First-principles data

With hybrid DFT (HSE06), we obtain for orthorhombic In5PAs4 [Imm2] a length of lattice vector a of 4.287 Å, a b-axis lattice constant of 21.44 Å, a lattice parameter c of 6.057 Å, a crystallographic density Dx of 5.397 g/cm3, an average nearest-neighbor distance ⟨dNN⟩ of 2.608 Å and a minimum nearest-neighbour distance of 2.564 Å.
Calculations on a neutral Hf vacancy (next to 4 Ag, 2 Cu and 8 Hf) in Hf2AgCu [P4mm] (32-atom cell, from the pure elements) with r2SCAN+SOC (remark: doubtful: it includes the strain energy of another functional's geometry) yield a defect formation energy of 3.05 eV.
Calculations on neutral Al(Rh) in cubic Mg-Ir-Rh-Al compound MgIrRhAl [F-43m] (pure-element reservoirs, 32-atom supercell) with DFT (LDA) (remark: doubtful: it includes the strain energy of another functional's geometry) yield a defect formation energy of 0.72 eV.
Calculations on the (010) face of monoclinic zinc tin arsenide (Zn2SnAs3) [Cc] (12.2 Å thick film) with DFT (PBEsol) yield a surface formation energy of 0.70 J/m^2.
With PBEsol+DMFT, we obtain for the (110) tetragonal Mn-Co compound Mn3Co surface [P4/mmm] (3.9 Å thick film) a largest persistent d-electron local moment in the paramagnet of 3.327 μB and a maximum instantaneous local moment of a d shell of 3.534 μB.
With PBEsol+DMFT, we obtain for tetragonal Fe-Co-Al compound FeCo4Al3 [P4/mmm] a computed E_gap of 0.00 eV.
With HISS, we obtain for the (001) surface of TaPt2 [Pnma] (17.0 Å film) (remark: doubtful: it includes the strain energy of another functional's geometry) a surface formation energy of 2.26 J/m^2.
Calculations on Re substituting for Sn in L12 Ni3Sn [Pm-3m] (1 in 8) with DFT (r2SCAN) yield a substitution energy E_sub of 0.82 eV.